Calculated properties

DFT (PBEsol) predicts that ordered Si₀.₅Ge₀.₅ (space group P6̄m2) ((101̄0) plane strained biaxially by -1.2%) has a transverse elastic wave velocity in the polycrystal of 3.748 km s⁻¹ and a Debye temperature from elastic constants of 449.4 K. DFT (PBEsol) predicts that ordered NaI₀.₇₅Br₀.₂₅ (space group Pm3̄m) has a transverse elastic wave velocity in the polycrystal of 1.620 km s⁻¹ and a Debye temperature from elastic constants of 170.2 K. DFT (PBEsol) gives BaAlGeH (space group P3m1) (-1% biaxial strain in the (0001) plane) a transverse elastic wave velocity in the polycrystal of 2.905 km s⁻¹ and a Debye temperature from elastic constants of 349.1 K. DFT (PBEsol) predicts that KNa3Br4 (space group Pm-3m) has a transverse elastic wave velocity in the polycrystal of 1.838 km s⁻¹ and a Debye temperature from elastic constants of 198.9 K.